DFT results

Si (silicon), Pt_{Si}-C_{i} associate, charge -1, spin 1/2, about Cs symmetry, nucleus: Si with 1 C at 1.81 Å and 3 Si at 2.34 to 2.42 Å, 1.81 Å from the atom with the most spin
functional: r2SCAN on HSE06 geometries
spin density integrated over the atom's Voronoi cell: 0.004 electrons